{"compound": "1T-ZrS2", "expt.": "density 3.82 g/cm³ (pycnometry), cohesive energy 5.98 eV per atom (heats of formation)", "method": "r2SCAN+rVV10", "density ρ [g/cc]": 3.76, "ΔE vs. competing phases [meV atom⁻¹]": -55, "energy of cohesion [eV atom⁻¹]": 5.84}
{"compound": "nickel beryllium boride Ni2Be9B", "space_group": "R3m, #160", "method": "r2SCAN", "density ρ [g/cc]": 3.72, "ΔE vs. competing phases [meV atom⁻¹]": -3, "energy of cohesion [eV atom⁻¹]": 4.38, "total DOS at the Fermi energy [per eV per atom]": 0.16}
{"compound": "barium chromium fluoride BaCrF6", "space_group": "R-3m, #166", "method": "PBE", "density ρ [g/cc]": 4.32, "ΔE vs. competing phases [meV atom⁻¹]": -55, "energy of cohesion [eV atom⁻¹]": 4.70, "total DOS at the Fermi energy [per eV per atom]": 0.49}
{"compound": "ordered Sr0.5Ca0.5F2", "space_group": "I4_1/amd, #141", "method": "r2SCAN", "density ρ [g/cc]": 3.82, "ΔE vs. competing phases [meV atom⁻¹]": 14, "energy of cohesion [eV atom⁻¹]": 5.46}
{"compound": "calcium manganese oxide CaMnO2", "space_group": "Fd-3m, #227", "method": "r2SCAN+U", "density ρ [g/cc]": 4.29, "ΔE vs. competing phases [meV atom⁻¹]": 24}
{"compound": "intermetallic NbReOs2", "space_group": "Cmcm, #63", "method": "r2SCAN", "density ρ [g/cc]": 18.08, "energy of cohesion [eV atom⁻¹]": 7.58, "total DOS at the Fermi energy [per eV per atom]": 1.03}
{"compound": "YbO", "space_group": "Fm-3m", "method": "r2SCAN", "density ρ [g/cc]": 11.56, "ΔE vs. competing phases [meV atom⁻¹]": -152, "energy of cohesion [eV atom⁻¹]": 5.61, "total DOS at the Fermi energy [per eV per atom]": 0.51}
{"compound": "intermetallic Li2La", "space_group": "Fd-3m, #227", "method": "r2SCAN", "density ρ [g/cc]": 3.17, "energy of cohesion [eV atom⁻¹]": 2.26}
{"compound": "sodium neodymium oxide NaNdO2", "space_group": "I4_1/amd, #141", "method": "r2SCAN", "density ρ [g/cc]": 5.37, "ΔE vs. competing phases [meV atom⁻¹]": -97}
{"compound": "potassium cadmium oxide K2CdO2", "space_group": "Pbcn, #60", "method": "r2SCAN", "density ρ [g/cc]": 3.88, "ΔE vs. competing phases [meV atom⁻¹]": -22, "energy of cohesion [eV atom⁻¹]": 2.99}
{"compound": "Ag2PbSiSe4", "space_group": "I222, #23", "method": "r2SCAN+rVV10", "density ρ [g/cc]": 6.54, "ΔE vs. competing phases [meV atom⁻¹]": 25, "energy of cohesion [eV atom⁻¹]": 3.53}
{"compound": "Hf9Os4Si", "space_group": "P63/mmc", "method": "r2SCAN", "density ρ [g/cc]": 14.95, "energy of cohesion [eV atom⁻¹]": 7.25, "total DOS at the Fermi energy [per eV per atom]": 0.461}
{"compound": "LiNbN2", "space_group": "R-3m", "method": "r2SCAN", "density ρ [g/cc]": 5.10, "ΔE vs. competing phases [meV atom⁻¹]": 42, "energy of cohesion [eV atom⁻¹]": 5.50}
{"compound": "yttrium copper silicide YCuSi", "space_group": "P-62m, #189", "method": "PBE", "density ρ [g/cc]": 5.51, "energy of cohesion [eV atom⁻¹]": 4.71, "total DOS at the Fermi energy [per eV per atom]": 0.16}
{"compound": "Al2CrSe4", "space_group": "I4/m", "method": "r2SCAN", "density ρ [g/cc]": 3.97, "ΔE vs. competing phases [meV atom⁻¹]": 47, "energy of cohesion [eV atom⁻¹]": 3.86}
{"compound": "intermetallic Na5Hg3", "space_group": "I4/mcm, #140", "method": "PBE", "density ρ [g/cc]": 5.05, "ΔE vs. competing phases [meV atom⁻¹]": 9, "energy of cohesion [eV atom⁻¹]": 0.95, "total DOS at the Fermi energy [per eV per atom]": 0.47}
{"compound": "LaMnPO", "space_group": "P4/nmm, #129", "method": "r2SCAN", "density ρ [g/cc]": 5.49, "ΔE vs. competing phases [meV atom⁻¹]": -162, "energy of cohesion [eV atom⁻¹]": 5.58}
{"compound": "perovskite BaUO3", "space_group": "Pnma, #62", "expt.": "BaUO3 (cubic perovskite, Pm-3m): density 8.25 g/cm³", "method": "r2SCAN", "density ρ [g/cc]": 8.15, "ΔE vs. competing phases [meV atom⁻¹]": -37, "energy of cohesion [eV atom⁻¹]": 6.62}
{"compound": "V6SbTe", "space_group": "Pm-3", "method": "r2SCAN", "density ρ [g/cc]": 7.87, "energy of cohesion [eV atom⁻¹]": 4.35, "total DOS at the Fermi energy [per eV per atom]": 0.511}
{"compound": "barium neodymium zinc sulfide BaNd2ZnS5", "space_group": "I4/mcm, #140", "method": "r2SCANh", "density ρ [g/cc]": 5.10, "ΔE vs. competing phases [meV atom⁻¹]": 16}
{"compound": "Pb3HS3Br", "space_group": "Cm, #8", "method": "r2SCAN+rVV10", "density ρ [g/cc]": 6.34, "energy of cohesion [eV atom⁻¹]": 3.40}
{"compound": "Li4CrCl6F", "space_group": "F-43m", "method": "r2SCAN+U", "density ρ [g/cc]": 2.04, "ΔE vs. competing phases [meV atom⁻¹]": 46}
{"compound": "cesium manganese sulfide Cs2MnS2", "space_group": "Ibam, #72", "method": "r2SCAN+rVV10", "density ρ [g/cc]": 4.01, "ΔE vs. competing phases [meV atom⁻¹]": -37, "energy of cohesion [eV atom⁻¹]": 3.60}
{"compound": "HgIBr", "space_group": "Pnma, #62", "method": "r2SCAN+D4", "density ρ [g/cc]": 6.17, "ΔE vs. competing phases [meV atom⁻¹]": 12}